First-principles data

MACE-MPA-0 (machine-learned potential) predicts that trigonal cadmium manganese telluride CdMnTe2 (space group P-3m1) (remark: not the ground state) has an incompressibility of 48 GPa. Measurements on Cd0.5Mn0.5Te (alloy, zincblende, F-43m) find a bulk modulus of 40 GPa (ultrasonic).